We ran r2SCAN on potassium aluminum molybdate (KAlMo2O8) (space group P-3m1) and found that its compression modulus is 44 GPa.
We ran r²SCAN+rVV10 on CdPoO3 (space group Pna2_1) and found that its compression modulus is 87 GPa.